When C40 CrSi2 (P6222, hexagonal) is calculated with GW (G0W0 from PBE), the calculated energy band gap is 0.50 eV. Experimentally, it has a band gap of 0.35 eV (C40, thermal gap, resistivity and Hall effect).